Calculated properties

| Compound | Theory | Remark | Result | observed |
|---|---|---|---|---|
| Pnma GeS (001) covered by R-3m LiPb (10-11) | r2SCAN+rVV10 | this method failed a lab check: work of separation | work of separation 0.94 J/m² | - |
| HfZrO4(001) [P-1] [baddeleyite (001)]/Cu2ZnGeS4(001) [I-42m] | r2SCAN+rVV10 with HSE06 band edges | - | valence offset (film less substrate) -3.03 eV; conduction offset (film less substrate) 0.67 eV | - |
| Si<sub>1−x</sub>Ge<sub>x</sub> (x = 0.25)/Si<sub>1−x</sub>Ge<sub>x</sub> (x = 0.53125) heterojunction, strained to Si<sub>0.75</sub>Ge<sub>0.25</sub> (001) | HSE06 + spin-orbit coupling | - | electron barrier from the first layer into the second 0.144 eV; hole barrier from the first layer into the second -0.285 eV; calculated first layer's gap 1.020 eV; calculated second layer's gap 0.879 eV | - |
| P6<sub>3</sub>/mmc Na<sub>3</sub>P (10-11) covered by C2/c LuNbO<sub>4</sub> (110) | r2SCAN+rVV10 | - | work of separation 1.28 J/m²; shortest distance across 2.17 Å; interface dipole 0.38 eV | - |
| Fm-3m CdF<sub>2</sub> (111) covered by Fm-3m SrCl<sub>2</sub> (111) | r2SCAN+rVV10 | - | work of separation 0.60 J/m²; shortest distance across 2.41 Å; interface dipole 0.03 eV | - |
| Fm-3m CaF<sub>2</sub> (110)/I-42d AgAlTe<sub>2</sub> (101) interface | r2SCAN+rVV10 with HSE06 band edges | - | valence offset (film less substrate) -3.95 eV; conduction offset (film less substrate) 3.58 eV | - |
| I-4 ZnIn<sub>2</sub>Se<sub>4</sub> (100)/Fdd2 Sr<sub>3</sub>As<sub>4</sub> (110) interface | r2SCAN+rVV10 with HSE06 band edges | - | valence offset (film less substrate) -0.95 eV; conduction offset (film less substrate) -0.27 eV | - |
| Pm-3m RbCaF<sub>3</sub> (100) covered by P6/mmm MgB<sub>2</sub> (10-11) | r2SCAN+rVV10 | this method failed a lab check: work of separation | work of separation 0.87 J/m² | - |
| Fm-3m RbI (110)/I-43d Bi<sub>4</sub>Si<sub>3</sub>O<sub>12</sub> (110) interface | r2SCAN+rVV10 with HSE06 band edges | - | valence offset (film less substrate) 0.55 eV | - |
| VH2 on GaN(000-1) | r2SCAN with HSE06 band edges | this method failed its lab check | electron barrier 0.20 eV; hole barrier 2.96 eV | - |
| Al0.6875Ga0.3125Sb/In0.125Al0.875Sb on InAs(001) | HSE06 + spin-orbit coupling | - | electron barrier from the first layer into the second -0.023 eV; hole barrier from the first layer into the second 0.040 eV; calculated first layer's gap 1.298 eV; calculated second layer's gap 1.315 eV | - |
| Cmcm MgTi2O5(001) on R-3m YOF(0001) | r2SCAN+rVV10 with HSE06 band edges | - | valence offset (film less substrate) 0.86 eV; conduction offset (film less substrate) -1.35 eV | - |
| Mo (110) bonded to Si<sub>3</sub>N<sub>4</sub> (0001) (β-silicon nitride structure) | r2SCAN+rVV10 | this method failed its lab check | work of separation 3.08 J/m²; work of adhesion (at most twice the metal's surface energy) 3.08 J/m²; contact angle 95 degrees | - |
| Immm RbO (011) covered by P6<sub>3</sub>/mmc AuSn (0001) | r2SCAN+rVV10 | this method failed a lab check: work of separation | work of separation 0.51 J/m² | - |
| I-42d CuInSe<sub>2</sub> (110)/F-43m CdS (110) interface | r2SCAN+rVV10 | - | valence offset (film less substrate) 1.37 eV | the interface of CdS with CuInSe2: valence band offset 0.8 eV (CuInSe2's edge is the higher, polycrystal, Cu-poor CuInSe2 film surface, chemical bath deposited CdS with S/Se intermixing, photoelectron spectroscopy) |
| Cmc2<sub>1</sub> Zn<sub>2</sub>PN<sub>3</sub> (100) covered by P6/mmm HfB<sub>2</sub> (0001) | r2SCAN+rVV10 | this method failed a lab check: work of separation | work of separation 2.79 J/m² | - |
| Si (111) contacted by ReSi, with N segregation | r²SCAN | - | interface energy 0.42 J/m² | - |
| C2/c Nb<sub>2</sub>O<sub>5</sub> (001) covered by P-3m1 HfS<sub>2</sub> (0001) | r2SCAN+rVV10 | - | work of separation 0.22 J/m²; shortest distance across 2.19 Å; interface dipole 0.14 eV | - |
| R3m InSe (0001)/I4/mmm Ba<sub>2</sub>ZnN<sub>2</sub> (101) interface | r2SCAN+rVV10 with HSE06 band edges | - | valence offset (film less substrate) -1.00 eV; conduction offset (film less substrate) -1.06 eV | - |
| single-layer GaS supported on TiN (110) | r2SCAN+rVV10 with HSE06 band edges | the sheet didn't stay whole; this method failed a lab check: a barrier's change between two contacts, against spectra | electron barrier 0.979 eV; hole barrier 2.295 eV | - |
| Ni2Ga3 on AlN(10-10) | r²SCAN | - | interface energy 2.36 J/m² | - |
| F-43m BeTe (110)/P-4m2 Si<sub>3</sub>Ge (112) [diamond structure (110)] interface, fit 3 | r2SCAN+rVV10 with dielectric-dependent hybrid r2SCAN band edges | this method missed its lab check | valence offset (film less substrate) -0.70 eV; conduction offset (film less substrate) 1.22 eV | - |
| P4<sub>2</sub>/mnm TiO<sub>2</sub> (110) covered by Cmc2<sub>1</sub> Si<sub>2</sub>N<sub>2</sub>O (110) | r2SCAN+rVV10 | - | work of separation 1.47 J/m²; shortest distance across 1.65 Å; interface dipole 1.11 eV | - |
| IrP3(100) [Im-3]/LiCoO2(10-14) [R-3m] | r2SCAN+rVV10 with HSE06 band edges | - | valence offset (film less substrate) 2.49 eV; conduction offset (film less substrate) -1.07 eV | - |